Simulation summary

We ran optB88-vdW//rev-vdW-DF2 on the elementary step CH3C(C)CH3* → CH3C(C)CH2* + H* on D0₂₃-type ZrAl3(110) with Al termination (remark: not checked against measurements) and found that its reaction energy for separately adsorbed reactants and products is 0.18 eV.
We ran optB88-vdW//rev-vdW-DF2 on the reaction Rh(EtCp)(cod)* → Rh(cyclo[CCH2CH2CHCHCH2CH2CH])(EtCp)* + H* on Rh(100) (cod: 1,5-cyclooctadiene) (remark: this method puts whole depositions too far uphill; an adsorbed state has a lower form, perhaps behind a barrier; an adsorbate's ring lies on the surface, and has nearly left its metal) and found that its reaction energy for separately adsorbed reactants and products is -2.00 eV.